Calculated properties

## Lu2Sn2O7 [Fd-3m]
DFT (r2SCAN) results
energy of formation: -2.8 eV per atom

## Cd2MgHg3Zn2S8 [C2]
DFT (PBEsol) results
energy of formation: -0.6 eV per atom

## Al6Sb5As [P-62m]
DFT (PBEsol) results
energy of formation: 0.0 eV per atom

## Sc4S [R-3m]
PET-MAD-S 1.6 (machine-learned potential) results
energy of formation: -0.8 eV per atom

## Ag6ZnGa5 [C2/m]
DFT-LDA results
remark: doubtful: it includes the strain energy of another functional's geometry
energy of formation: 0.0 eV per atom

## ordered GaP0.2Sb0.8 [Imm2]
hybrid DFT (HSE06) results
energy of formation: -0.3 eV per atom

## Zr3NbGa2C2 [P3m1]
hybrid DFT (HSE06) results
remark: doubtful: it includes the strain energy of another functional's geometry
energy of formation: -0.8 eV per atom

## Sc4Zr2Al2SiC [I4/mmm]
PET-OMAD-S (machine-learned potential) results
energy of formation: -0.4 eV per atom

## In3As2Sb [Cmc2_1]
r²SCAN+SOC results
remark: doubtful: it includes the strain energy of another functional's geometry
energy of formation: -0.3 eV per atom

## B19 VPt
DFT (r2SCAN) results
energy of formation: -0.6 eV per atom

## SnZn2Sb2 [I4cm]
DFT (PBEsol) results
energy of formation: 0.1 eV per atom

## Zr6MnSn2 [P-62m]
r²SCAN+rVV10 results
energy of formation: -0.4 eV per atom